{"formula": "Mn3GeS7", "sg": "P1", "xc": "r²SCAN+rVV10", "layer exfoliation energy [meV/Å²]": 16.2, "E_exf [meV/atom]": 59, "ΔV_vac across the monolayer [eV]": 0.09, "single-layer thickness (outermost atoms, center to center) [Å]": 2.93}
{"formula": "Ti2IrS6", "sg": "C2/m", "xc": "r²SCAN+rVV10", "layer exfoliation energy [meV/Å²]": 20.9, "E_exf [meV/atom]": 67, "E_exf (lower-energy stacking) [meV/Å²]": 21.9, "monolayer density of states at the Fermi level [per eV per atom]": 0.28, "work function W of the 2D sheet [eV]": 6.18}
{"formula": "Ba2MgCu2", "sg": "R-3m", "xc": "r²SCAN+rVV10", "layer exfoliation energy [meV/Å²]": 30.4, "E_exf [meV/atom]": 107, "monolayer density of states at the Fermi level [per eV per atom]": 0.97, "work function W of the 2D sheet [eV]": 2.56, "single-layer thickness (outermost atoms, center to center) [Å]": 5.14}
{"formula": "Sb3O2S2", "sg": "C2/m", "xc": "r²SCAN+rVV10", "layer exfoliation energy [meV/Å²]": 35.0, "E_exf [meV/atom]": 125, "monolayer density of states at the Fermi level [per eV per atom]": 0.28, "work function W of the 2D sheet [eV]": 5.23, "single-layer thickness (outermost atoms, center to center) [Å]": 3.44}